Simulation summary

The point defect Nb_Al in alpha-Al2O3 (charge +2, defect conc. 1E20 cm-3, w/o free-carrier scattering) was studied in r2SCAN + T-matrix and Boltzmann transport (remark: this method missed its lab check on dopants that give free carriers; the defect's scattering is probably a little low), where its mean defect-induced phonon scattering rate at 2 THz equals 1.3 ns⁻¹, its mean defect-induced phonon scattering rate at 3 THz equals 13 ns⁻¹, its mean defect-induced phonon scattering rate at 4 THz equals 220 ns⁻¹, its mean defect-induced phonon scattering rate at 6 THz equals 130 ns⁻¹, its mean defect-induced phonon scattering rate at 8 THz equals 140 ns⁻¹ and its mean defect-induced phonon scattering rate at 12 THz equals 180 ns⁻¹.